First-principles data

At the PBE level, the (110) surface of galena (PbS) (4.2 Å thick film) shows an E_vac − E_CBM of 3.05 eV. Measurements on PbS (Fm-3m) find an electron affinity of 4.6 eV (300 K).

At the rev-vdW-DF2 level, a sheet of monoclinic MnZnBr4 (P2/m, no. 10) (layer count 2) shows an E_vac − E_CBM of 4.77 eV.

At the PBEsol level, the (010) surface of orthorhombic YPb2VO6 (Amm2, no. 38) (12.4 Å thick film) shows an E_vac − E_CBM of 4.18 eV.

At the LDA level, the (11-20) surface of rhombohedral PbSnSTe (R3m, no. 160) (6.5 Å thick film) shows an E_vac − E_CBM of 4.28 eV.

At the PBEsol level, a neutral vacancy on the Se sublattice (V_{Se}) (site 1 of 2) in a sheet of As2Se3 (cell size N_atoms = 30) shows an E_vac − E_CBM of 3.88 eV.

At the r2SCAN level, the (010) surface of monoclinic Cu2GeS3 (16.7 Å thick film) shows an E_vac − E_CBM of 4.47 eV.

At the r2SCAN level, the (100) surface of tetragonal ZrSiO4 (I-4m2, no. 119) (5.6 Å thick film) shows an E_vac − E_CBM of 2.40 eV.

According to PBEsol, the (010) surface of monoclinic HfSnO4 (P21/c, no. 14) (4.8 Å thick film) has an E_vac − E_CBM of 5.41 eV.

According to PBE, a sheet of ordered GaSe0.5S0.5 (remark: doubtful) has an E_vac − E_CBM of 4.17 eV.

At the PBEsol level, the (110) surface of zinc-blende AlAs (14.2 Å thick film) shows an E_vac − E_CBM of 4.61 eV. In the lab, AlAs (F-43m) shows an electron affinity of 3.5 eV (300 K).

At the r2SCAN+rVV10 level, a sheet of orthorhombic ordered Sn0.5Ge0.5Se (Pmc21, no. 26) (layer count 2) (remark: doubtful) shows an E_vac − E_CBM of 3.98 eV.

At the PBE+D3 level, the (010) surface of GeSe2 (Fdd2) (21.3 Å film) shows an E_vac − E_CBM of 4.32 eV.